wurtzite InAs [No. 186], in the InP lattice; GGA-PBE; bulk modulus B0 80 GPa [experimental value: unstrained InAs (4-coordinated, F-43m): bulk modulus 59.2 GPa]
Hf₃Si₃N₈ [No. 174]; PET-OMat-S (machine-learned potential); bulk modulus B0 152 GPa
ZrRuN₂ [No. 123], in the ZrCrN₂ lattice; MACE-MPA-0 (machine-learned potential); bulk modulus B0 355 GPa
CoSi₂ [No. 139]; PW91; bulk modulus B0 166 GPa [experimental value: CoSi2 (Fm-3m): bulk modulus 158 GPa (298 K, 660 A film on Si(100), from fitted C11 and C12, Brillouin scattering)]